Calculated properties

| compound | space group | system | method | remark | result |
|---|---|---|---|---|---|
| alpha-Al<sub>2</sub>O<sub>3</sub> | R-3c, No. 167 | chlorine–gallium defect pair (ClO–GaAl), charge +2, spin 1/2, about C1 symmetry, nucleus: Al with 6 O at 1.81 to 2.02 Å, 1.86 Å from the atom with the most spin | HSE06 | the sign means little, as η is near 1 | quadrupole coupling eQVzz/h of ²⁷Al -3.24 MHz; field-gradient asymmetry η 0.92 |
| wurtzite AlN | - | germanium–silicon defect pair (GeAl–SiAl), charge -1, spin 1/2, about Cs symmetry, nucleus: Al with 4 N at 1.87 to 1.92 Å, 2.86 Å from the atom with the most spin, mean of 2 alike | PBEsol on HSE06 geometries | this charge is never the stable one | quadrupole coupling eQVzz/h of ²⁷Al -2.71 MHz; net spin on the atom (in its Voronoi cell) 0.055 electrons |